Task: estimate the PBEsol ΔSCF on r2SCAN+rVV10 geometries result for a surface Hf atom (bonded to 4 F and 4 O; 2.3 Å below the adsorbate-free surface's top heavy atom; one of 4 alike) beside intact adsorbed NMe3 on fluorinated monoclinic HfO2(-111), with 18.3 F per nm² (coverage 0.76 per nm²) (remark: its lab check passed, but had no case like this; the surface is metastable, as it has a lower form; a bond of the surface opens; less sure for a transition metal in a compound).
Answer: Hf 4f7/2 binding energy shift relative to the substrate peak 0.94 eV